At the PBEsol level, SrCaPBr (space group R3m) shows an elastic modulus C$_{13}$ of 20.54 GPa, an elastic modulus C$_{33}$ of 51.87 GPa, an elastic modulus C$_{44}$ of 19.51 GPa, a Poisson's ratio from the Hill-averaged bulk and shear moduli of 0.248, a longitudinal acoustic velocity (polycrystalline average) of 4.277 km s⁻¹ and a speed of sound (shear waves, polycrystal) of 2.475 km s⁻¹. According to HSE06, Cd$_3$SeTe$_2$ (space group C2/c) has a DOS within ~0.4 eV of E$_F$ of 0.149 states/eV per atom. At the LDA level, VB$_4$ (space group C2/m) shows a DOS within ~0.4 eV of E$_F$ of 0.309 states/eV per atom. In experiments on CdO (cubic, Fm-3m), the density is 8.192 g/cm³. At the r2SCAN level, CdO (cadmium oxide) (space group P6$_3$/mmc) shows a cell length a of 3.866 Å, a lattice parameter c of 4.734 Å, a density ρ of 6.959 g/cm^3, an average nearest-neighbor distance of 2.232 Å and an average bond length from Cd to its 5 closest atoms of 2.286 Å. According to MACE-MPA-0 (machine-learned potential), YScGa (space group P4/nmm) has an E$_{form}$ of -0.48 eV per atom. According to HSE06, LaZnSi (space group I41md) (remark: without LO-TO splitting) has a maximum zone-center phonon frequency (no LO-TO splitting) of 314 1/cm. According to PBEsol, SnCo3Ge2 (space group P6/mmm) has an average volume per atom of 14.2 A^3/atom. At the r2SCAN level, VP (space group P-6m2) shows a phonon-limited basal-plane resistivity at room temperature of 33.45 uOhm cm, an e-ph resistivity at room temperature (I ∥ c) of 16.97 uOhm cm, an electron-phonon coupling constant λ of 0.124 and a mean free path of electrons at room temperature of 13.39 nm. At the HSE06 level, ScPd$_4$Au (space group F$\bar{4}$3m) shows an E$_{form}$ of -0.57 eV per atom. At the PBEsol level, TiZrSnC (space group P-6m2) shows an average volume per atom of 16.1 A^3/atom. According to r2SCAN, Ta$_2$HfAl$_9$ (space group Fmmm) has a theoretical band gap of 0.00 eV. According to PBEsol, GdLuCo$_2$Si$_2$ (space group Imma) has a magnetization M of 1.23 Bohr magnetons per atom. According to HSE06, Cd2Zn3S2Se3 (space group Imm2) (+0.5% biaxial strain in the (001) plane) has a theoretical band gap of 2.03 eV. At the r2SCAN level, Ba$_4$SeTe$_3$ (space group Cmmm) (-1.6% biaxial strain in the (001) plane) shows a theoretical smallest direct gap of 1.966 eV. According to HSE12s, LaZnGa$_2$ (space group R$\bar{3}$m) has a DOS within ~0.2 eV of E$_F$ of 0.324 states/eV per atom and a mean Fermi speed of 6.557 10⁵ m/s. According to r2SCAN, InGa$_3$PAs$_3$ (space group R3m) (remark: without LO-TO splitting) has a maximum zone-center phonon frequency (no LO-TO splitting) of 335 1/cm.